Task: estimate the hybrid DFT (HSE06) result for a (11-20)-oriented film of In4 P3 Sb1 (around 11 Å thick, {110} surface in the parent cubic setting).
Answer: E_vac − E_VBM 5.19 eV

Task: estimate the mBEEF result for the point defect V_{Ge}^{0} in Ge2 Ir1 Rh1 Sr1 (I-4m2) (simulation box of 25 atoms).
Answer: average DOS within approximately ±0.4 eV of the Fermi level 0.381 states/eV per atom

Q: What does DFT (PBEsol) give for the (10-11) surface of Eu (P63/mmc) (11.6 Å film) (remark: doubtful)?
A: The average DOS within approximately ±0.2 eV of the Fermi level is 1.953 states/eV per atom.

Task: estimate the WC result for the (10-11) surface of RuIr2Si2 (P-3m1) (11.4 Å film).
Answer: vacuum work function 4.83 eV

Task: estimate the DFT (PBEsol) result for the KCO2H (100) surface (Cmcm) (film thickness 11.7 Å).
Answer: theoretical minimum vertical band gap 4.201 eV

Q: What does DFT (r2SCAN) give for Co10 Cu1 Ni1 (Cm) (remark: doubtful: two programs disagree under PBEsol)?
A: The absorption index k at 589 nm is 4.756 and the absorption index k at 193 nm is 1.538.

Task: estimate the DFT-LDA result for Al1 As1 Ca1 O1 (P6_3mc) (remark: doubtful: it includes the strain energy of another functional's geometry).
Answer: heat of formation -2.01 eV per atom

Task: estimate the DFT (r2SCAN) result for the point defect Sc_{Ti} (site 1 of 2) in C6 Nb1 Ta3 Ti2 (P3m1) (1/8 substitution).
Answer: average DOS within approximately ±0.4 eV of the Fermi level 0.300 states/eV per atom